Calculated properties

According to rev-vdW-DF2, CCCHCHCHCC adsorbed on the Mo(110) surface has a smallest bond length between C of the adsorbate and Mo of the surface of 2.02 Å and a d_max(C-C) within the adsorbate of 1.43 Å.